Simulation summary

compound	case	functional	remark	result
gaseous SnCl4(SMe2)⁺	doublet, in loosely held pieces, cation of: tetrachloro(dimethyl sulfide)tin	ωB97X-D3(BJ)	-	E_ZPE 2.224 eV
gaseous SiF2(NHMe)	name: difluoro(methylamido)silicon	ωB97X-D3(BJ)	-	E_ZPE 1.651 eV
gaseous CaMe⁻	singlet, anion of: methylcalcium	ωB97X-D3(BJ)	-	E_ZPE 0.863 eV; min. harmonic vib. freq. 283 1/cm; ω_max (harmonic) 3014 1/cm
gaseous SiF(NMe2)3⁺	doublet, cation of: tris(dimethylamino)fluorosilane	ωB97X-D3(BJ)	-	E_ZPE 6.890 eV
gaseous IrO2F2	name: difluorodioxoiridium	ωB97X-D3(BJ)	-	E_ZPE 0.260 eV; min. harmonic vib. freq. 49 1/cm; ω_max (harmonic) 1047 1/cm
gaseous Pt(C2H4)(CO)3⁺	doublet, cation of: tricarbonyl(ethylene)platinum	ωB97X-D3(BJ)	-	E_ZPE 2.122 eV
gaseous Ga(CF3)⁻	doublet, anion of: (trifluoromethyl)gallium	ωB97X-D3(BJ)	-	E_ZPE 0.320 eV; min. harmonic vib. freq. 133 1/cm; ω_max (harmonic) 1115 1/cm
gaseous W(NH3)⁺	sextet, cation of: amminetungsten	ωB97X-D3(BJ)	-	E_ZPE 1.055 eV; min. harmonic vib. freq. 446 1/cm; ω_max (harmonic) 3532 1/cm
gaseous RhCl(OH)	name: chloro(hydroxo)rhodium	ωB97X-D3(BJ)	-	E_ZPE 0.354 eV
gaseous SnMe3(GeH3)⁻	doublet, anion of: (germyl)trimethyltin	ωB97X-D3(BJ)	the ion is at best metastable	E_ZPE 3.450 eV
gaseous ZrCpF2⁺	singlet, cation of: (cyclopentadienyl)difluorozirconium	ωB97X-D3(BJ)	-	E_ZPE 2.429 eV
gaseous CHFCl2⁻	doublet, in loosely held pieces, anion of: dichlorofluoromethane	ωB97X-D3(BJ)	-	E_ZPE 0.487 eV; min. harmonic vib. freq. 61 1/cm; ω_max (harmonic) 2921 1/cm
gaseous TiCpMe3⁺	doublet, rearranged, cation of: (cyclopentadienyl)trimethyltitanium	ωB97X-D3(BJ)	-	E_ZPE 5.352 eV
gaseous IrF(NH2)⁺	triplet, cation of: amidofluoroiridium	ωB97X-D3(BJ)	-	E_ZPE 0.761 eV; min. harmonic vib. freq. 119 1/cm; ω_max (harmonic) 3528 1/cm
gaseous IrCp(PMe3)⁺	doublet, cation of: (cyclopentadienyl)(trimethylphosphine)iridium	ωB97X-D3(BJ)	-	E_ZPE 5.463 eV
gaseous Ti(OMe)4⁻	doublet, anion of: tetramethoxotitanium	ωB97X-D3(BJ)	-	E_ZPE 4.444 eV